Simulation summary

LAK on r2SCAN geometries gives an In atom (bonded to 4 O at 2.01 to 2.11 Å) in a-InGaZnO4 at a low density of 5.24 g/cm³ (undefected host, quenched structure no. 4) (remark: such values missed their lab check, which had only other elements; a learned potential made the glass; the sign means little, as η is near 1) a quadrupole coupling C_Q of ¹¹⁵In of 282 MHz.